First-principles data

Crystal, Case, Theory, Palladium–oxygen bond length [Å]
gaseous bis(hexafluoroacetylacetonato)palladium (Pd(hfac)2), "Pd atom (bonded to 4 O), isolated molecule", r²SCAN+rVV10, 1.98